At the PBEsol level, a Zn-on-Co substitution (Zn_Co) (next to 8 Co and 4 Rh) in tetragonal Rh4Co5 (I4/mmm, #139) (substituted fraction x = 1/15) shows a substitution energy of -0.3 eV.
According to HSE06, BaAu6Si8 (R-3) has an average DOS within approximately ±0.4 eV of the Fermi level of 0.289 states/eV per atom.
At the r2SCAN level, a neutral missing C atom (v_C) in tetragonal CrCo2GaC (P4/mmm, #123) (30-atom cell, chemical potentials of the pure elements) (remark: doubtful) shows a defect formation enthalpy ΔHf of -0.1 eV.
According to MS-PBEl, a (0001)-oriented rhombohedral Mg4Au2Sn surface (R-3m, #166) (7.7 Å thick film) has an average DOS within approximately ±0.2 eV of the Fermi level of 0.303 states/eV per atom.
At the MACE-MPA-0 (machine-learned potential) level, orthorhombic Mg3TiCo3Rh (I212121, #24) shows a formation enthalpy of -0.2 eV per atom.
At the LDA level, hexagonal YAuSi (P-62m, #189) shows an average DOS within approximately ±0.2 eV of the Fermi level of 0.191 states/eV per atom.
At the HSE06 level, a Ti-on-Ta substitution (Ti_Ta) in tetragonal TaIrCoAl (P4mm, #99) (substituted fraction x = 1/8) shows a substitution energy of -0.3 eV.
At the r²SCAN+D3(BJ)-ATM level, a neutral Sb-on-P antisite defect (Sb_P) (site 6 of 7) in rhombohedral ordered InP0.875Sb0.125 (R3m, #160) (48-atom cell, chemical potentials of the pure elements) shows a defect formation enthalpy ΔHf of 0.5 eV.
At the N12 level, a (100)-oriented tetragonal TaRh8 surface (I4/mmm, #139) (8.1 Å thick film) shows an average DOS within approximately ±0.2 eV of the Fermi level of 1.379 states/eV per atom.
At the LDA level, a Ge-on-Ga substitution (Ge_Ga) (site 2 of 4) in hexagonal ordered GaSe0.5S0.5 (P-6m2, #187) (substituted fraction x = 1/24) (remark: doubtful) shows a M_tot per cell of 0.237 μB and a largest atomic spin magnetic moment of 0.033 μB.
According to PBEsol+DMFT, BaCu3O4 (Cmmm) has a long-time d-shell moment in the paramagnet (maximum over sites) of 0.456 μB and a largest instantaneous d-shell magnetic moment of 0.909 μB.
At the PBEsol+SOC level, the (100) surface of BaYb2NiO5 (Immm) (3.7 Å film) (remark: 4f moments left out) shows a largest atomic spin magnetic moment of 1.449 μB and a magnitude of the largest atomic orbital magnetic moment of 0.149 μB.
At the SCAN0 level, a Lu-on-Y substitution (Lu_Y) in monoclinic ordered YSc2.5In0.5N4 (C2/m, #12) (substituted fraction x = 1/6) shows a computed width of the largest electronic gap close to EF of 2.300 eV and a computed gap between the highest occupied and lowest unoccupied levels of 2.300 eV.
At the rev-vdW-DF2 level, triclinic ordered Zr0.5Ti0.5SnS2Se2 (P-1, #2) (remark: doubtful: it relaxed to a cell whose proportions differ from the given one's by over 8%) shows a formation enthalpy of -0.9 eV per atom.
At the rev-vdW-DF2 level, Ag substituting for Pt in Ca3PtZn3 (P-1) (1 in 4) (remark: doubtful: it includes the strain energy of another functional's geometry) shows a substitution energy of 1.5 eV.
According to PBEsol, TiWCo4Ru2Al4 (Pmm2) has a formation enthalpy of -0.5 eV per atom.